First-principles data

crystal, symmetry, theory, remark, result
Na2Si3O7, C2/c, r2SCAN, -, energy above hull (E_hull) 62 meV/atom; cohesive energy 5.74 eV atom⁻¹; mass per unit volume 3.31 g/cm^3
Li2PdRhF8, Cmmm, r2SCAN, -, electron m* (∥ a) 0.77 m₀; effective electron mass in the c direction 2.9 m₀; electron m* (∥ b) 36 m₀
AgAl4Se7, Pmn21, r2SCAN+rVV10, -, "Ag 4d electron count per atom (filled states) 9.8; silver 4d band centre (filled states only, valence band top at zero) -3.00 eV; Al 3p electron count per atom (filled states) 1.7; Se 4p electron count per atom (filled states) 4.6; selenium 4p band centre (filled states only, valence band top at zero) -2.35 eV"
Ba2Bi2CuZnF14, C2/c, r2SCAN+U, -, μ_Cu 0.80 μB
YAu6Ga, C2/m, r2SCAN, -, Y 4d electron count per atom (filled states) 2.2; mean energy of the filled yttrium 4d states measured from the Fermi level -3.48 eV; Au 5d electron count per atom (filled states) 9.7; mean energy of the filled gold 5d states measured from the Fermi level -4.74 eV; Ga 4s electron count per atom (filled states) 1.4; mean energy of the filled gallium 4s states measured from the Fermi level -6.59 eV
ZrRu4Ga3, R-3m, r2SCAN, -, Zr 4d electron count per atom (filled states) 2.9; mean energy of the filled zirconium 4d states measured from the Fermi level -2.83 eV; Ru 4d electron count per atom (filled states) 7.4; mean energy of the filled ruthenium 4d states measured from the Fermi level -2.10 eV; Ga 4s electron count per atom (filled states) 1.0; mean energy of the filled gallium 4s states measured from the Fermi level -7.24 eV
Zr3CoRu2, P4/mmm, r2SCAN, "metallic, and in good metals electrons carry most of the heat", Pugh's ratio B/G 2.14; v_l 5.64 km/s; shear wave velocity 3.02 km/s; average elastic wave velocity v_m 3.38 km/s; θ_Debye 390 K; amorphous limit of the lattice thermal conductivity 0.98 W m⁻¹ K⁻¹
Y2Rh3Ge, P63/mmc, r2SCAN, -, reflectivity at 450 nm 57 %; reflectivity at 550 nm 59 %; reflectivity at 633 nm 54 %; reflectivity at 650 nm 53 %